Task: estimate the AM05 result for InGaN2 (space group P3m1) (-1.5% biaxial strain in the (11-20) plane).
Answer: volume 13.4 Å³ per atom